Computed values

alpha-hafnium nitride chloride, ultrathin sheet, 2 layers / PBE+D3(BJ) / hole effective mass mh* harmonically averaged over directions 0.366 m_e
Al₂Sc₃N₅ [C2/m] / PBE / cell volume per atom 10.4 Å³/atom
PbCd₂Cs₃F₉ [P3̄m1] / r²SCAN / enthalpy of formation -2.73 eV per atom
TiZrSi₂ (100) [Pmn2₁], 5.6 Å film / WC / average DOS within approximately ±0.2 eV of the Fermi level 0.547 states/eV per atom
PdTiSi₂ (100) [Pmn2₁], 5.9 Å film / PBEsol / average DOS within approximately ±0.2 eV of the Fermi level 0.664 states/eV per atom
SnSi₂C₃ [Imm2] / PBE (remark: doubtful) / static k value 11.9
Al₂In₂PAs₃ (010) [Cm], 8.2 Å film / HSE06@PBE / theoretical minimum direct band gap 2.164 eV
2H-lead diiodide, ultrathin sheet, 1 layer / PBE+D3(BJ) / EA 3.74 eV
titania-II (010) [Pbcn], 5.6 Å film / HSE06 / EA 4.14 eV [measured: TiO2 (phase not stated): electron affinity = 4.1 eV]
CoNiSi2 [Pmn21], (010) surface, 15.6 Å film / LDA / surface energy γ 3.23 J m-2
Si2N2O [Cmc21] / HSE06@PBE / theoretical energy band gap 6.60 eV
SbGaSe₂Te [R3m], ultrathin sheet, 1 layer / PBE+D3(BJ) (remark: doubtful) / ionization potential (IP) 4.38 eV